DFT results

ordered NdGa₀.₅Al₀.₅O₃ (P2₁/c, #14)
functional: HSE06
remark: without LO-TO splitting
highest-frequency Γ mode without LO–TO splitting: 734 cm^-1